Calculated properties

Within BEEF-vdW on rescaled rev-vdW-DF2 geometries, H in place of one Ni atom in the top plane of the ferromagnetic Ni(100) surface (H sits at the side of the vacancy, whose formation is included) (remark: the same calculation in rev-vdW-DF2 missed its lab check on pure metals) is found to have a defect formation energy of substitutional H at Ni site, referenced to gaseous ½ H₂ and ferromagnetic elemental Ni of 0.27 eV and a segregation energy relative to the equivalent site 5.2 Å below the surface (negative if this site is favored) of -1.21 eV.
An ordered monolayer of the amine C6H7N (R-NH2 → RNH2*, R = phenyl) on bare NiAl(110) (4.33 molecules per nm², 2 per cell) was studied in optB88-vdW on rev-vdW-DF2 geometries (remark: not checked against measurements), where its reaction energy per molecule relative to the uncoated surface and gas-phase molecules (negative = favorable) equals -1.05 eV.
Within LC-ωPBE-D3(BJ)/SMD//B3LYP-D4, the hydrolytic cleavage of Si(CH₃)(OH)₂-OSi(OH)₃ (model cluster for low-k SiOCH) at its Si–O bond with the aid of NH₃ in aqueous medium (3 further explicit waters, etchant at 1 mol/L, associative path) (remark: this method missed its lab check; the change with temperature is unreliable) is found to have a log10 of the per-bond transition state theory rate in s⁻¹ at 80 °C in 1 M etchant of 0.1.
Within r2SCAN on HSE06 geometries, Ga on Si's site next to Sn on Si's site in alpha-quartz SiO2 (P3221) (charge 0, spin 1/2, about C1 symmetry, nucleus: Si with 4 O at 1.60 to 1.62 Å, 4.68 Å from the atom with the most spin) (remark: the isotropic part lacks core polarization) is found to have a ²⁹Si a_iso of 0.72 MHz and a ²⁹Si dipolar hyperfine coupling T (A∥ = a_iso + 2T) of -0.10 MHz.
Within r2SCAN+rVV10, the band of the O-H stretch of hydrogen-bonded OH bonded to two Hf (the lower in wavenumber of 2 such; one mode per cell) at the reacting site after the step N-H* + MoO2Cl2 → N-MoO2Cl* + HCl on aminated monoclinic HfO₂(001) with 3.8 bridging NH₂ and 3.8 bridging OH per nm² (1.1 nm² cell) (remark: the product may have lower forms) is found to have an average length of the bonds undergoing the stretching vibration of 1.010 Å, a Cartesian IFC between the bonded atoms in the bond direction of 28.6 eV/Å² and a hydrogen-bonded H···O separation of 1.61 Å.
Within r2SCAN, a Ga atom (neighbours O at 1.87, 1.88, 2.00 and 2.17 Å; H at 1.68 Å; nearest metal Ga at 2.94 Å; 1.68 Å from the defect) at an O vacancy holding one H (charge 0; as H on metal; the missing O was bonded to 1 In, 1 Ga and 1 Zn; nearest metals In at 1.9 Å, Ga at 1.9 Å, Zn at 2.3 Å, Ga at 3.5 Å and Ga at 3.7 Å) in amorphous oxide with a metal composition of In:Ga:Zn = 1:4:1 (remark: not checked against measurements; a learned potential made the glass; it may ionize in a larger cell; this method's Ga and In couplings were 30 to 70% too small in two measured radicals; the isotropic part lacks core polarization; this form is never the stable one in HSE06) is found to have a ⁶⁹Ga isotropic hyperfine coupling constant of 419 MHz, a principal value of A(⁶⁹Ga) with the smallest magnitude of 402 MHz, a ⁶⁹Ga HFC tensor principal value of intermediate magnitude of 403 MHz and a largest-magnitude principal value of the ⁶⁹Ga hyperfine tensor of 452 MHz.
Within r2SCAN with semicore states, an O atom (bonded to 1 In and 2 Ga at 1.87 to 2.12 Å) in amorphous In-Ga mixed oxide with a molar In-to-Ga ratio of 1:2 (defect-free, quenched sample 8) (remark: such values missed their lab check; a learned potential made the glass) is found to have a ¹⁷O quadrupolar coupling constant C_Q of 5.18 MHz.
substitutional W at the Ta site 3.3 Å below the Si-terminated TaSi₂(10-12) surface was studied in rev-vdW-DF2, where its W–Ta nearest-neighbour distance equals 3.22 Å.
The Ga–O complex, with Ga substituting for Si and O sitting off-center in the Ni vacancy, in orthorhombic nickel monosilicide (Pnma) (MnP type structure, 96-site supercell, 3.63 Å apart, on lattice sites 4.09 Å apart, sharing no host neighbours, O beside 3 Si) was studied in PBEsol on rescaled r2SCAN geometries (remark: not checked against measurements; may include binding to the vacancy beside O), where its pair binding energy (positive when binding is favorable) equals -0.005 eV.
Within CCSD(T)//ωB97X-D3(BJ), gaseous InF3(NCMe) (name: (acetonitrile)trifluoroindium) (remark: not checked against measurements) is found to have a vertical IE of 12.91 eV, an adiabatic ionisation potential (AIP) of 11.68 eV, a vertical electron affinity (VEA) of 0.30 eV, an adiabatic EA (anion relaxes to weakly associated fragments) of 1.90 eV and a vertical detachment energy of the anion (weakly bound fragments) of 4.24 eV.
Mg on Al's site next to S on N's site in wurtzite AlN (P63mc) (charge +1, spin 1/2, about Cs symmetry, nucleus: S with 3 Al at 2.19 to 2.22 Å and 1 Mg at 2.35 Å, part of the defect, 3.16 Å from the atom with the most spin) was studied in r2SCAN on HSE06 geometries (remark: the sign means little, as η is near 1), where its ³³S NQCC equals -3.72 MHz.
Within r2SCAN on r2SCAN+rVV10 geometries, a substrate-free Hf₀.₅Zr₀.₅O₂ film with a thickness of 6 cation layers, cut parallel to the (010) plane of the polar Pca21 crystal (polar axis c, Hf and Zr in alternate planes, 2×1 cell, bare, doped with 2 N for O and 1 O vacancy per 53 Å² cell, dopants in the outermost cation layer) (remark: not checked against measurements) is found to have a N solution energy E_sol (NH₃ as source, H₂O as by-product) of 2.662 eV per N and a vacuum-level offset of the doped film minus that of the undoped film (dopant-side face relative to the opposite face) of -0.67 eV.
the reaction Zr(CH3CH(CH2)CH3)Br3* + H* → ZrBr3* + CH3CH(CH3)CH3* on Al-terminated D023-ZrAl3(110) was studied in optB88-vdW//rev-vdW-DF2 (remark: the same calculation in rev-vdW-DF2 missed its lab check), where its E_act vs. separately adsorbed reactants equals 0.75 eV.
Within r2SCAN on r2SCAN+rVV10 geometries, a substrate-free ZrO₂ film with a thickness of 6 cation layers, cut parallel to the (001) plane of the polar Pca21 crystal (polar axis c, with 1 H2O taken up on each face and 1 × (H⁺ taken off on the positive face and H⁺ added on the negative face) per 27 Å² cell) (remark: not checked against measurements; rough, as the bare film leaves this phase) is found to have an energy change per cell on H₂O uptake, relative to the bare film (negative if favourable) of -2.457 eV.
An O atom (bonded to 3 In and 1 Zn; 3.02 Å from the defect) at interstitial H (charge -1; as a hydroxyl; nearest metals Zn at 2.6 Å, In at 2.6 Å, Ga at 2.6 Å, Zn at 2.6 Å and Ga at 2.7 Å) in amorphous oxide with a metal composition of In:Ga:Zn = 5:1:3 was studied in r2SCAN (remark: not checked against measurements; a learned potential made the glass; it may ionize in a larger cell; metals trap two of the electrons, and in HSE06 such forms are almost never as stable as charge +1; includes a lasting rearrangement of the glass; without the cell's charged background, about 0.2 eV higher per unit of positive charge; with the core hole its sign may differ), where its initial-state O 1s core-level binding energy shift relative to the O average in the defect-free film equals 0.19 eV and its initial-state contribution to the O 1s binding energy shift, referenced to the same atom with no defect present equals -0.09 eV.
A Zn atom (bonded to 3 O and 1 H; to 4 O without the defect; 1.78 Å from the defect) at an O vacancy holding one H (charge +1; as H on metal; the missing O was bonded to 1 In and 3 Zn; nearest metals Zn at 2.0 Å, Zn at 2.1 Å, In at 2.4 Å, Zn at 2.8 Å and Zn at 3.4 Å) in amorphous In-Zn oxide (In:Zn = 1:3) was studied in r2SCAN (remark: not checked against measurements; a learned potential made the glass; without the cell's charged background, about 0.2 eV higher per unit of positive charge; with the core hole its sign may differ), where its initial-state Zn 1s core-level binding energy shift relative to the Zn average in the defect-free film equals 1.12 eV and its initial-state contribution to the Zn 1s binding energy shift, referenced to the same atom with no defect present equals 0.60 eV.
An O atom (bonded to 3 In; 3.98 Å from the defect) at interstitial H (charge -1; as H on metal; nearest metals Zn at 1.6 Å, Zn at 1.7 Å, In at 2.9 Å, In at 2.9 Å and Zn at 3.0 Å) in amorphous oxide with a metal composition of In:Ga:Zn = 1:1:4 was studied in HSE06 on r2SCAN geometries (remark: such values missed their lab check; a learned potential made the glass; usually not the lowest form at this charge), where its ¹⁷O quadrupolar coupling constant C_Q equals 4.23 MHz.
Within PBEsol on HSE06 geometries, Ga_Mg-Sc_Mg in rocksalt magnesium oxide (charge +1, spin 1/2, about C2v symmetry, nucleus: Sc with 6 O at 2.09 to 2.12 Å, part of the defect, 3.07 Å from the atom with the most spin) (remark: transition-metal guests' couplings missed their lab check; this charge is never the stable one) is found to have an isotropic ⁴⁵Sc hyperfine coupling constant A_iso of 10.1 MHz and an axial anisotropic part b of the scandium-45 hyperfine tensor (A∥ = a + 2b) of 0.51 MHz.
the reaction Ru(acac)2(CO)2* + O* → Ru(CH3C(O)CHC(CH2)O)(acac)(CO)2* + OH* on Ru(10-15) precovered with 5.9 O per nm² (1.69 nm² cell, acac: acetylacetonate) was studied in optB88-vdW//rev-vdW-DF2 (remark: the same calculation in rev-vdW-DF2 missed its lab check on clean surfaces' barriers; the layer rearranges into a higher form than its reference, and a lower one may exist; the search may have missed a lower arrangement of the layer; the clean surface's cell may differ in width), where its transition-state energy relative to that on the clean surface, both referenced to the gas phase equals 2.00 eV.
Within LAK on r2SCAN geometries, an O atom (bonded to 3 Zn; to 1 Ga and 2 Zn without the defect; 3.20 Å from the defect) at an O vacancy holding two H (charge 0; as two H on metals; the missing O was bonded to 2 Ga and 1 Zn; nearest metals Ga at 1.7 Å, Ga at 2.9 Å, Ga at 3.1 Å, Zn at 3.6 Å and Ga at 3.7 Å) in amorphous Ga-Zn oxide (Ga:Zn = 1:1) (remark: such values missed their lab check; a learned potential made the glass; includes a lasting rearrangement of the glass; the sign means little, as η is near 1) is found to have a ¹⁷O quadrupolar coupling constant C_Q of 3.41 MHz.
Within LAK on r2SCAN geometries, an O atom (bonded to 2 In and 2 Ga at 1.84 to 2.43 Å) in amorphous In-Ga mixed oxide with a molar In-to-Ga ratio of 2:1 (defect-free, quenched sample 4) (remark: such values missed their lab check; a learned potential made the glass) is found to have a ¹⁷O quadrupolar coupling constant C_Q of 2.78 MHz.
Within r2SCAN ΔSCF on r2SCAN+rVV10 geometries, a Cl atom (bonded to Sn; Cl-Sn 2.34 Å) of intact adsorbed SnCl4 on Si(100)(2×1) with 0.5 ML OH and 0.5 ML H paired on each dimer, with OH confined to one side of the row (coverage 0.85 per nm²) (remark: not checked against measurements; the surface is metastable, as it has a lower form; at best metastable, as a reacted form is lower) is found to have an initial-state contribution to the chlorine 2p3/2 chemical shift from chlorine bonded to tin in SnCl₄ vapour of -1.49 eV.
Within PBEsol on HSE06 geometries, Hf_Ga in zincblende gallium phosphide (F-43m) (charge -1, spin 1, about C3v symmetry, nucleus: Ga with 4 P at 2.35 to 2.36 Å, 7.73 Å from the atom with the most spin, mean of 6 alike) is found to have a spin density integrated over the atom's Voronoi cell of 0.007 electrons.
DB_Si (Ge2O back-bond configuration) near the Si₀.₇₅Ge₀.₂₅(001)/SiO₂/HfO₂ interface (Si₀.₇₅Ge₀.₂₅ at the in-plane lattice constant of Si) (0.4 Å into the Si0.75Ge0.25 from interface 4, the lower (001) face of Si0.75Ge0.25 against SiO2, total charge 0, reaction: Si• + HF → Si-F + H) was studied in r2SCAN+rVV10 (remark: one path at one site in one model; the released atom ends up bonded, not free; an end point may not be fully relaxed; more than one step, with one saddle converged; not checked against measurements), where its ETS − EFS equals 2.66 eV.
gaseous LaEt3 (name: triethyllanthanum) was studied in ωB97M-V//ωB97X-D3(BJ) (remark: not checked against measurements), where its vertical IE equals 7.49 eV, its adiabatic ionisation potential (AIP) equals 6.61 eV, its EA (adiabatic) equals 0.08 eV and its anion VDE equals 0.47 eV.
the gas-phase protolysis Al(CH3)2(OH) + H2O → Al(CH3)(OH)2 + CH4 was studied in r2SCAN-D4//ωB97X-D3(BJ) (remark: the same calculation in ωB97M-V missed its lab check on activation energies), where its enthalpy of the singlet transition state relative to the separated reactants at 298 K equals -28.6 kJ mol⁻¹.
Within HSE06, N on Si's site with added H near the interface of nitrided SiO2 on Si(001) (7.6 Å into the Si from interface 1) (remark: one site in one model; the passivant doesn't stay bonded at the defect) is found to have a net spin magnetic moment in charge state 0 of 0.00 μ_B.
Within ωB97M-V//r2SCAN+rVV10, the reaction O-H* + TiCl4 → O-TiCl3* + HCl (first ligand exchange) on GaN(0001), with OH on three in four of the top Ga atoms and H2O on the rest (1.05 nm² cell) (remark: not checked against measurements; the polar slab has an unscreened field) is found to have an E(separated products, best site found) − E(separated reactants) of -1.33 eV.
Within PBEsol on rescaled r2SCAN geometries, an additional H atom in a-Ta₇₅Si₂₅ (mean over cells, without zero-point energy) (remark: the same calculation in r2SCAN missed its lab check on diffusion barriers; a learned potential made the glass) is found to have an absorption energy per atom at the most stable site relative to H₂ gas of -0.60 eV.
the aqueous cleavage of the Sn-O bond of Sn(OH)3-OGa(OH)2(H2O) (a cluster model of an oxide of In, Ga, Zn or Sn, such as IGZO or ITO) by oxalic acid (3 further explicit waters, etchant at 1 mol/L, a path on which the metal first binds the new group) was studied in ωB97M-V/C-PCM//B3LYP-D4 (remark: this method missed its lab check; the change with temperature is unreliable; rough, as its top isn't a saddle; the metal has fewer neighbors than in many solids, so may react far more easily than its film; the metal may hold too few waters; ωB97M-V's barriers on metals are below measured ones; forms with a further bridge, which can be much lower, were left out), where its log10 of the per-bond transition state theory rate in s⁻¹ at 80 °C in 1 M etchant equals 3.8.
Within LAK with a full core hole on r2SCAN geometries, an O atom (neighbours Ga at 1.82 Å (which has 4 O), Zn at 1.97 Å (4 O), Zn at 2.04 Å (4 O), Zn at 2.07 Å (4 O)) in amorphous Ga-Zn mixed oxide with a molar Ga-to-Zn ratio of 1:5 (defect-free, quenched sample 5, 1 eV broadening, energy scale calibrated to ZnO's measured peak) (remark: not checked against measurements; a learned potential made the glass) is found to have a height of the only peak in the O K-edge absorption cross-section of 1.18 Mb.
atomic H adsorbed on Ir(211) precovered with 2.2 (MeCp) per nm² (1.82 nm² cell) was studied in rev-vdW-DF2 (remark: this method missed its lab check on clean surfaces; the clean surface's cell may differ in width), where its ΔE_ads relative to the clean surface (positive = weaker adsorption) equals 0.20 eV.